ZrCa2O4 in Pbam was studied in PBEsol, where its formation enthalpy equals -3.3 eV/atom.
ZnCa3 in Pnma was studied in r2SCAN, where its formation enthalpy equals -0.1 eV/atom.
Within r2SCAN, ordered CaHf1.5Zr0.5Ir2 in C222 is found to have a formation enthalpy of -0.9 eV/atom.
Ga2NiRhSr in I-4m2 was studied in PBEsol, where its formation enthalpy equals -0.5 eV/atom.
PtPd3Si4 in Pm was studied in AM05 (remark: doubtful: it includes the strain energy of another functional's geometry), where its formation enthalpy equals -0.7 eV/atom.
V3Mo3Sb2 in R32 was studied in LDA (remark: doubtful: it includes the strain energy of another functional's geometry), where its formation enthalpy equals -0.1 eV/atom.
Ir3Mo in P63/mmc was studied in MACE-MPA-0 (machine-learned potential), where its formation enthalpy equals -0.3 eV/atom.
Rb4GeO4 in P-1 was studied in PBEsol, where its formation enthalpy equals -1.7 eV/atom.